NaAlP2Se6 (C2), 2D form, layer count 3
functional: r2SCAN+D3(BJ)
energy of cleavage: 0.29 J/m^2

Ta2WCu, (110)-cut slab, approximately 9 Å thick, with Rh on the outermost Cu sites
functional: PBEsol
mean nearest-neighbor separation: 2.641 Å
vertical distance between the top and bottom atoms: 6.794 Å
distance from a substituent to the closest unsubstituted atom of the slab: 2.586 Å

L12 TiCo3 (Pm-3m)
functional: PBEsol
DOS near EF (about ±0.4 eV): 1.244 states/eV per atom
spin polarization near the Fermi level: -42.81 %
largest local magnetic moment (spin contribution): 0.947 μB

Ca2RhGeSn (C2/m)
functional: HSE06
DOS near EF (about ±0.2 eV): 0.310 states/eV per atom

Ba6PtS5 (C2/m), neutral Ba self-interstitial (Ba_i), simulation box of 36 atoms
functional: HSE06
computed max. energy gap near EF: 2.894 eV
computed energy of the lowest unoccupied state relative to the highest occupied state: 0.000 eV

LaRu2Ge2 (I4/mmm), (100) surface, 4.3 Å film
functional: HSE06
computed bandgap: 0.00 eV

HgZnSeTe (Pmn2_1)
functional: LDA
θD from elastic constants: 186.7 K

KH2N (P21212), neutral N vacancy, 32-atom cell
functional: LDA
remark: doubtful: the moment doesn't fit the electron count, so bands are partly filled on this k-mesh
net spin magnetisation per cell: 0.531 μB
largest local magnetic moment (spin contribution): 0.013 μB